DFT results

YVO4 [I41/amd] (temperature: 600) was studied in Boltzmann equation in PET-MAD, on a structure that the potential relaxed and DFT didn't, where its isotropic average of the lattice thermal conductivity κ_l at 600 K from MLP-based BTE calculations equals 4.66 W m-1 K-1, its κ_L along the highest-κ_L direction (BTE, MLIP, 600 K) equals 6.50 W m-1 K-1, its phonon thermal conductivity κ_ph in the direction where it is lowest, from the Boltzmann equation with an ML potential at 600 K equals 3.74 W m-1 K-1, its lattice thermal conductivity anisotropy ratio κ_max/κ_min at 600 K (BTE, machine-learned potential) equals 1.74, its isotropic average of κ_l at 600 K in the absence of isotopic disorder (MLFF-based Boltzmann transport calculation) equals 4.66 W m-1 K-1 and its average phonon linewidth-to-frequency ratio at 600 K from the Boltzmann transport equation with a machine-learned interatomic potential equals 3.9 %.